Simulation summary

[r2SCAN+rVV10] TlPb₄Se₅ (I4/mmm), (001)-oriented surface: surface energy per unit area = 0.35 J/m2
[r2SCAN meta-GGA] Y3GeN2 (P63/mmc), (10-10) surface: surface energy per unit area = 1.13 J/m2
[r2SCAN meta-GGA] TaMoN₂ (Pmmn), (103)-oriented surface: surface energy per unit area = 1.77 J/m2
[r2SCAN meta-GGA] caesium ferrate (Cs₂FeO₄) (Pnma), (100)-oriented surface: surface energy per unit area = 0.26 J/m2
[r2SCAN meta-GGA] Ni2In3 (P-3m1), (01-12) surface, no spin: surface energy per unit area = 1.18 J/m2
[r2SCAN+rVV10] Ba₃InAs₃ (Pnma), (001)-oriented surface: surface energy per unit area = 0.52 J/m2
[r2SCAN meta-GGA] YMgFe₄ (F4̄3m), (211)-oriented surface: surface energy per unit area = 1.69 J/m2
[r2SCAN meta-GGA] ScNiGa₂ (Cmcm), (170)-oriented surface, spin-paired calculation: surface energy per unit area = 1.59 J/m2
[r2SCAN+rVV10] potassium metaplumbate (K₂PbO₃) (Cmc2₁), (311)-oriented surface: surface energy per unit area = 0.64 J/m2
[r2SCAN meta-GGA] Ti₄SiN₂ (P6₃/mmc), (101̄1)-oriented surface: surface energy per unit area = 2.04 J/m2
[r2SCAN meta-GGA] SrB2O4 (Pbcn), (001) surface: surface energy per unit area = 0.38 J/m2
[r2SCAN meta-GGA] TaGe (Cmcm), (111) surface: surface energy per unit area = 0.89 J/m2
[r2SCAN meta-GGA] CaGdAl₄ (F4̄3m), (211)-oriented surface: surface energy per unit area = 1.15 J/m2
[r2SCAN meta-GGA] BaYPd₈B₂ (P6/mmm), (101̄0)-oriented surface: surface energy per unit area = 1.41 J/m2
[r2SCAN+rVV10] PbGe₂I₆ (R3̄m), (0001)-oriented surface: surface energy per unit area = 0.11 J/m2
[r2SCAN+rVV10] In6SnBr8 (R-3), (11-23) surface: surface energy per unit area = 0.20 J/m2